Simulation summary

HSE06 run on HgPb3Se4 (P-43m) (remark: doubtful: the cell and its end members may not have kept one structure) finished: excess enthalpy over a mechanical mixture of F-43m HgSe and F-43m PbSe = 31.95 meV per atom